Simulation summary

crystal  symmetry  system  theory  remark  defect formation energy at mid-gap [eV]
AgSnO5P  C2/c  Sn-site Al (AlSn), chemical potential limit: equilibrium with host decomposition phases  r²SCAN with HSE06 band edges  further charges may be stable  0.71
zinc blende GaAs  -  K interstitial defect (K(i)), in the growth environment that most promotes this defect  r²SCAN with HSE06 band edges  -  3.26
Al2Ge2O7  C2/c  Al antisite on the Ge site (AlGe), in the growth environment that most promotes this defect  r²SCAN with HSE06 band edges  -  0.93
wolframite-type NbInO4  -  Nb-site Ti (TiNb), in the growth environment that most promotes this defect  r²SCAN with HSE06 band edges  further charges may be stable  0.53
Sr3B6O11F2  P21  S on F's site, site 2a at 0.37 0.92 0.39, in the growth that favours it most  r²SCAN with HSE06 band edges  -  0.85
GaNdBaO4  P2_12_12_1  Ba-site La (LaBa), in the growth environment that most promotes this defect  r²SCAN with HSE06 band edges  further charges may be stable  -0.06
Cu2ZnSiS4  Pmn21  Mn on Zn's site, in the growth that favours it most  r²SCAN with HSE06 band edges  -  -0.01
Ba5Ta4O15  P-3m1  Ti on Ta's site, site 2d at 1/3 2/3 0.9, in the growth that favours it most  r²SCAN with HSE06 band edges  -  -0.04
Hf2N2S  P-3m1  N vacancy (VN), in the growth environment that most promotes this defect  r²SCAN with HSE06 band edges  further charges may be stable  0.08
MgAg2GeO4  I-4  Mg antisite on the Ag site (MgAg), 2a site (0, 0, 0), in equilibrium with the host's decomposition products  r²SCAN with HSE06 band edges  further charges may be stable  0.52
AgAlTeSe  I212121  Mn on Al's site, in the growth that favours it most  r²SCAN+rVV10 with HSE06 band edges  further charges may be stable  0.53
YSnF7  P21/c  Y on Sn's site, in the growth that favours it most  r²SCAN with HSE06 band edges  further charges may be stable  0.70
Zr3Ca2O8  C2/m  Zr-site Al (AlZr), Wyckoff site 2a, (x, y, z) = (0, 0, 0), atomic chemical potentials minimizing the defect formation energy  r²SCAN with HSE06 band edges  -  0.66
Ga6Ba2O11  Pnnm  Ga self-interstitial (Ga(i)), in the growth environment that most promotes this defect  r²SCAN with HSE06 band edges  -  0.27
Cd2OSe  I-42d  Se self-interstitial (Se(i)), in the growth environment that most promotes this defect  r²SCAN with HSE06 band edges  -  1.34
SnBa2  Pnma  Ba-site Gd (GdBa), Wyckoff 4c, x = 0.15, y = 0.25, z = 0.58, in the chemical potential limit that most favors the defect  r²SCAN with HSE06 band edges  further charges may be stable  0.16
HfNa2Si2O7  P-1  Hf-site Nb (NbHf), in the growth environment that most promotes this defect  r²SCAN with HSE06 band edges  -  -0.39
fluorite CaF2  -  Ca-site vanadium, in the growth environment that most promotes this defect  r²SCAN with HSE06 band edges  -  -0.11
hexagonal perovskite MgBa3Sb2O9  -  Ba-site Sm (SmBa), Wyckoff site 2b, x = 0, y = 0, z = 0.25, growth conditions minimizing the defect formation energy  r²SCAN with HSE06 band edges  -  1.09
K2ZrGe2O7  C2/c  Zr on Ge's site, in the growth that favours it most  r²SCAN with HSE06 band edges  -  0.89
Zr5Ti7O24  Pc  V on Zr's site, site 2a at 0 0.08 0, in the growth that favours it most  r²SCAN with HSE06 band edges  further charges may be stable; Its formation energy is below zero at every Fermi level, so either the crystal takes up this defect in bulk, or a competing phase that would limit it isn't listed  -0.69
NbLuO4  P2/c  O-site Cl (ClO), 4g site at (0.25, 0.07, 0.59), under growth conditions most favorable to the defect  r²SCAN with HSE06 band edges  further charges may be stable  1.00
Aurivillius-phase W2Bi2O9  Pbcn  W antisite on the Bi site (WBi), in the growth environment that most promotes this defect  r²SCAN with HSE06 band edges  further charges may be stable  -0.40
TbPO4  I41/amd  Mn on Tb's site, in the growth that favours it most  r²SCAN with HSE06 band edges  -  -0.32
ZnBaO2  P3_121  O-site Cl (ClO), in the growth environment that most promotes this defect  r²SCAN with HSE06 band edges  further charges may be stable  0.87
Na4GeO4  P-1  Ge-site Al (AlGe), in the growth environment that most promotes this defect  r²SCAN with HSE06 band edges  further charges may be stable  0.33
BaSbO2Cl  Cmcm  Sn on Sb's site, in the growth that favours it most  r²SCAN with HSE06 band edges  -  0.51
ZrHfO4  P-4m2  Zr-site Gd (GdZr), in the growth environment that most promotes this defect  r²SCAN with HSE06 band edges  further charges may be stable  -0.27
2H-NiBaO3  -  H interstitial defect (H(i)), in the growth environment that most promotes this defect  r²SCAN with HSE06 band edges  -  0.28
Ga4CdSb4Se  R3m  Ga-site Mn (MnGa), Wyckoff site 3a, (x, y, z) = (0, 0, 0.4), atomic chemical potentials minimizing the defect formation energy  r²SCAN+rVV10 with HSE06 band edges  further charges may be stable  0.43
monoclinic TiBa2O4  -  Ti-site Al (AlTi), in the growth environment that most promotes this defect  r²SCAN with HSE06 band edges  further charges may be stable  -0.51
ZnBa3ON2  P4/mmm  N vacancy (VN), in the growth environment that most promotes this defect  r²SCAN with HSE06 band edges  further charges may be stable  -0.38